First-principles data

PbLuInS$_{4}$ [Pnma] / r2SCAN / electronic permittivity by r2SCAN 8.20
BaPbF4 [R-3m] / HSE06 / net moment 0.00 μB per atom